DFT results

formula; system; theory; remark; ⁷¹Ga C_Q [MHz]
amorphous InGaZnO4 of low density (5.24 g/cm³); "Ga atom (bonded to 5 O; 3.88 Å from the defect) at an O vacancy holding one H (charge -1; as H on metal; the missing O was bonded to 1 In, 1 Ga and 1 Zn; nearest metals Zn at 1.6 Å, Ga at 2.1 Å, In at 2.7 Å, In at 3.6 Å and In at 3.7 Å)"; HSE06 on r²SCAN geometries; "such values missed their lab check; a learned potential made the glass; metals trap two of the electrons, and in HSE06 such forms are almost never as stable as charge +1; includes a lasting rearrangement of the glass"; -9.3